Calculated properties

Lu2PdC3 in P4/nmm by DFT (r2SCAN) -> calculated density 9.42 g/cm³, decomposition energy (negative if stable) 226 meV per atom, cohesive energy (E_coh) 6.26 eV/atom, DOS at E_F 0.35 per eV per atom